Simulation summary

According to SevenNet-l3i5 (machine-learned potential), MgZnSiO4 (Imma) has a mean atomic volume of 10 Å³ per atom. According to PBE+D3(BJ), rock-salt LiCl has a max. Γ phonon freq. (computed cell) of 258.5 cm^-1. According to PBE+D3(BJ), SnPtS4 (tin platinum sulfide) (P2/m) has a computed minimum direct band gap of 1.098 eV. According to LDA, the neutral point defect Ni_Pd in PdNiSi (palladium nickel silicide) (P31m) (27-atom simulation cell) has a DOS within ~0.4 eV of EF of 0.239 states/eV per atom. According to HSE06@PBE, the neutral point defect V_O (3-fold site) in a sheet of ordered Mg0.5Zn0.5H2O2 (20-atom simulation cell) (remark: doubtful) has an EA of 0.9 eV. According to WC, the neutral point defect Hf_Nb in HfTaNbC3 (hafnium tantalum niobium carbide) (P3m1) (24-atom supercell, referenced to the pure elements) (remark: doubtful: it includes the strain energy of another functional's geometry) has a defect formation enthalpy ΔHf of -0.8 eV. At the GGA-PBE level, the point defect As_Si in Zr3Cu4Si2 (zirconium copper silicide) (P-62m) (As doping level: 25%) shows a lattice parameter along the a axis of 6.402 angstrom, a lattice parameter c of 3.999 angstrom, an avg. dopant–NN distance (3 neighbors) of 2.534 angstrom and a volume change per atom of 0.593 %. At the HSE06@PBE level, the (100) surface of HfO2 (Pca21) (7.9 Å film) shows a computed band gap Eg of 5.9 eV. Experimentally, bulk HfO2 (phase not stated) has a band gap of 5.8 eV (approximate value). According to GGA-PBE, D022 VPt3 (I4/mmm) has a DOS within ~0.2 eV of EF of 0.913 states/eV per atom, a mean Fermi velocity ⟨vF⟩ of 3.158 10⁵ m/s, a spin polarization near EF of 30.45 % and a maximum local spin moment of 0.624 μ_B. When VPt3 (phase not stated) is measured, the ordered moment is 1 μB (for V, 1.7 K, atomically ordered). At the TPSS level, Cd substituting for Mg in Mg2Ag (I4/mmm) (1 in 18) (remark: doubtful: it includes the strain energy of another functional's geometry) shows a substitution energy of 0.0 eV. According to LDA, the (001) surface of θ-Al2O3 (C2/m) (11.0 Å film) has an EA of 4.3 eV. Experimentally, Al2O3 (phase not stated) has an electron affinity of 1 eV. According to GGA-PBE, TiCoGe (titanium cobalt germanide) (P-62m) has an E_f of -0.6 eV/atom. At the GGA-PBEsol level, 2H-SiC (P63mc) shows a computed largest energy gap near the Fermi level of 2.143 eV and a computed gap between the highest occupied and lowest unoccupied levels of 2.143 eV. In the lab, it shows a band gap of 3.3 eV (2H, indirect). At the GGA-PBE level, the (100) surface of InAlN2 (Pna21) (8.6 Å film) shows a computed minimum direct band gap of 1.175 eV. In the lab, Al0.5In0.5N (alloy, wurtzite, P63mc) shows an optical gap of 2.56 eV (film, sputtered on sapphire, degenerate n-type 10^20-10^21 cm-3, Burstein-Moss shifted). At the revPBE level, the (010) surface plane of Y3AlO6 (yttrium aluminum oxide) (Cm) (t_film = 3.5 Å) shows an ionization potential (IP) of 4.9 eV. According to GGA-PBEsol, the (100) surface plane of ordered PbSe0.8Te0.2 (C2/m) (t_film = 12.6 Å) has an ionization potential (IP) of 4.6 eV. According to PBE+D3(BJ), the (10-10) surface plane of wurtzite ZnO (t_film = 8.4 Å) has an EA of 4.7 eV. In the lab, it shows an electron affinity of 4.6 eV (single crystal, (10-10) face, sputtered and annealed, extrapolated to time zero after annealing, ARUPS). According to GGA-PBEsol, the (111) surface plane of intermetallic ThTl3 (Pm-3m) (t_film = 11.0 Å) has an E_vac − EF of 3.8 eV. At the GGA-PBEsol level, ordered Mg0.25Cd0.25Zn0.5S (R3m) (remark: without LO-TO splitting) shows a highest-frequency Γ mode without LO–TO splitting of 378 cm^-1. According to r²SCAN, the (10-11) surface plane of intermetallic NaIn2 (P6/mmm) (t_film = 8.3 Å) has a DOS within ~0.2 eV of EF of 0.492 states/eV per atom. According to MACE-MPA-0 (machine-learned potential), the (110) surface plane of full-Heusler MnCo2Sb (t_film = 4.2 Å) has a surface energy γ of 1.2 J/m2. At the GGA-PBE level, the point defect Cu_Cd in ordered Mg0.8Cd0.2O (I4/m) (1/4 substitution) shows a lattice parameter along the a axis of 6.906 angstrom, a lattice parameter c of 4.326 angstrom, an avg. dopant–NN distance (6 neighbors) of 2.188 angstrom and a volume change per atom of -2.013 %. According to PET-OMAD-S (machine-learned potential), the (0001) surface plane of hexagonal MoSi2 (t_film = 4.4 Å) has a surface energy γ of 2.1 J/m2. According to r²SCAN+rVV10, a freestanding sheet of Fe2PCl (P4mm) (3 ML) (remark: doubtful) has an E_vac − EF of 3.6 eV.